DFT results

Q: What does CHGNet 0.3.0 (machine-learned potential) give for ordered Ge0.625Si0.375 (P3m1) (-2.4% uniaxial strain along [11-20], other dimensions held)?
A: The lowest ω_opt(Γ) (< 0 if imaginary) is 23.13 cm⁻¹.

Q: What does PBEsol give for CuAu-ordered Ga0.5Al0.5As (P-4m2)?
A: The lowest ω_opt(Γ) (< 0 if imaginary) is 81.52 cm⁻¹.

Task: estimate the PET-OMAD-S (machine-learned potential) result for LaNaO2 (R-3m) (on the lattice of LaCuO2).
Answer: lowest ω_opt(Γ) (< 0 if imaginary) -175.0 cm⁻¹

Q: What does vdW-DF-cx give for a 2D slab of O1 Sn1?
A: The lowest ω_opt(Γ) (< 0 if imaginary) is 93.07 cm⁻¹.

Q: What does PET-MAD-S 1.6 (machine-learned potential) give for N2 Ta1 Zr1 (P-6m2) (-1.5% uniaxial strain along [11-20])?
A: The lowest ω_opt(Γ) (< 0 if imaginary) is 154.9 cm⁻¹.

Q: What does PET-OMat-S (machine-learned potential) give for LiGd2ZnIn2 (P-6m2)?
A: The lowest ω_opt(Γ) (< 0 if imaginary) is -37.20 cm⁻¹.

Task: estimate the PBE result for GaAlP2 (P3m1) (at 1 GPa).
Answer: lowest ω_opt(Γ) (< 0 if imaginary) 91.48 cm⁻¹

Task: estimate the r2SCAN result for O3 W1 Zn1 (C2/m).
Answer: lowest ω_opt(Γ) (< 0 if imaginary) 91.30 cm⁻¹

Task: estimate the PBE result for rutile SnO2 (P42/mnm) (-1% biaxial strain in the (001) plane).
Answer: lowest ω_opt(Γ) (< 0 if imaginary) 101.9 cm⁻¹

Q: What does PW91 give for ordered Cd0.5Hg0.5S0.5Te0.5 (P3m1) (+2% biaxial strain in the (0001) plane, other dimensions held)?
A: The lowest ω_opt(Γ) (< 0 if imaginary) is 25.03 cm⁻¹.

Q: What does PET-OMat-S (machine-learned potential) give for Ba2 Ca2 Fe3 Hg1 O8 (P4/mmm)?
A: The lowest ω_opt(Γ) (< 0 if imaginary) is -34.58 cm⁻¹.

Q: What does PBEsol give for Al1 B1 N2 (P3m1) (+2% biaxial strain in the (0001) plane)?
A: The lowest ω_opt(Γ) (< 0 if imaginary) is 301.4 cm⁻¹ and the average ε∞ is 4.953.

Task: estimate the Stillinger-Weber (force field) result for ordered Cd0.5Zn0.5Se0.5Te0.5 (Pmm2) (-2.4% biaxial strain in the (100) plane, other dimensions held).
Answer: lowest ω_opt(Γ) (< 0 if imaginary) 97.19 cm⁻¹

Q: What does PET-OMat-S (machine-learned potential) give for antifluorite Mg2Si?
A: The lowest ω_opt(Γ) (< 0 if imaginary) is 257.0 cm⁻¹.

Q: What does PET-OMat-S (machine-learned potential) give for purple plague (AuAl2) (Fm-3m) (+0.75% uniaxial strain along [001])?
A: The lowest ω_opt(Γ) (< 0 if imaginary) is 200.7 cm⁻¹.

Q: What does PBE+D3(BJ) give for As1 Hg1 I1 Zn1 (P3m1) (on the lattice of CdZnAsI)?
A: The lowest ω_opt(Γ) (< 0 if imaginary) is 16.43 cm⁻¹.

Q: What does PBEsol give for ordered Sc0.75In0.25N (Cmmm) (+1.2% biaxial strain in the (001) plane)?
A: The lowest ω_opt(Γ) (< 0 if imaginary) is 131.5 cm⁻¹.

Q: What does PET-MAD-S 1.6 (machine-learned potential) give for ordered Sn0.0625Ge0.1875Si0.75 (R3m)?
A: The lowest ω_opt(Γ) (< 0 if imaginary) is 41.17 cm⁻¹.

Task: estimate the PBE+D3 result for wurtzite InN (+1.5% biaxial strain in the (0001) plane).
Answer: lowest ω_opt(Γ) (< 0 if imaginary) 84.68 cm⁻¹

Q: What does MACE-MPA-0 (machine-learned potential) give for Al1 Cu1 Rh1 (Pmmm)?
A: The lowest ω_opt(Γ) (< 0 if imaginary) is -105.0 cm⁻¹.

Q: What does MACE-MPA-0 (machine-learned potential) give for K2CaZrO4 (F-43m)?
A: The lowest ω_opt(Γ) (< 0 if imaginary) is -143.2 cm⁻¹.

Task: estimate the r2SCAN result for a 2D slab of ordered Hf0.4Zr0.6S2 (+2.4% biaxial strain in its plane).
Answer: lowest ω_opt(Γ) (< 0 if imaginary) 30.54 cm⁻¹

Task: estimate the MACE-MPA-0 (machine-learned potential) result for C3 Hf3 N1 Ti1 (R3m).
Answer: lowest ω_opt(Γ) (< 0 if imaginary) 89.98 cm⁻¹

Task: estimate the GFN1-xTB (tight binding) result for a 2D slab of Mo1 S2 (+0.8% uniaxial strain in its plane, at right angles to a shortest lattice vector).
Answer: lowest ω_opt(Γ) (< 0 if imaginary) 239.4 cm⁻¹

Task: estimate the SevenNet-l3i5 (machine-learned potential) result for hcp Co.
Answer: lowest ω_opt(Γ) (< 0 if imaginary) 128.2 cm⁻¹

Task: estimate the r2SCAN result for L12 Au3Cu (-1% uniaxial strain along [001]).
Answer: lowest ω_opt(Γ) (< 0 if imaginary) 79.24 cm⁻¹

Q: What does PBEsol give for ordered Ge0.75Si0.25 (R3m) (-3% biaxial strain in the (10-10) plane)?
A: The lowest ω_opt(Γ) (< 0 if imaginary) is 49.44 cm⁻¹.

Task: estimate the PBE+D3(BJ) result for wurtzite CdS (P63mc).
Answer: lowest ω_opt(Γ) (< 0 if imaginary) 41.12 cm⁻¹

Task: estimate the MACE-MPA-0 (machine-learned potential) result for Mo1 Ti1 (Cmmm).
Answer: lowest ω_opt(Γ) (< 0 if imaginary) 168.6 cm⁻¹

Task: estimate the PET-OMAD-S (machine-learned potential) result for Zn6GaSb (P-6m2).
Answer: lowest ω_opt(Γ) (< 0 if imaginary) 12.91 cm⁻¹

Q: What does PET-MAD-S 1.6 (machine-learned potential) give for Si2GeSn (Pm) (+4.5% biaxial strain in the (010) plane)?
A: The lowest ω_opt(Γ) (< 0 if imaginary) is 57.68 cm⁻¹.

Task: estimate the PBEsol result for Ir2 Si2 Th1 (P4/nmm) (+3% biaxial strain in the (001) plane).
Answer: lowest ω_opt(Γ) (< 0 if imaginary) 72.12 cm⁻¹